r2SCAN predicts that MgAl4S7 [Pmn21] has an electron effective mass of 0.40 m₀.
r²SCAN+rVV10 predicts that C₄H₂OS₄ [P2₁/c] has an electron effective mass of 7.40 m₀.
r²SCAN+U predicts that V2O3F3 [P1] has an electron effective mass of 2.90 m₀.
r²SCAN+rVV10 gives K₆EuI₈ [Fm3̄m] an electron effective mass of 0.36 m₀.
r2SCAN predicts that TlV₃O₆(SeO₃)₂ [P6₃] has an electron effective mass of 11.00 m₀.
r2SCAN gives Sr₂ErNpN₄ [P2/m] an electron effective mass of 0.47 m₀.
r²SCAN+rVV10 gives SrHAt [P4/nmm] an electron effective mass of 0.43 m₀.
r2SCAN predicts that GeTa(PO₄)₃ [R3c] has an electron effective mass of 3.10 m₀.
r2SCAN predicts that CsNaHfO3 [Cmcm] has an electron effective mass of 0.48 m₀.
r²SCAN+rVV10 predicts that Cs₂IrCl₂F₄ [I4/mmm] has an electron effective mass of 40.00 m₀.
r²SCAN+rVV10 gives SbF4 [P21/c] an electron effective mass of 1.20 m₀.
r²SCAN+rVV10 gives C₄H₁₁NO₄ [Pca2₁] an electron effective mass of 6.70 m₀.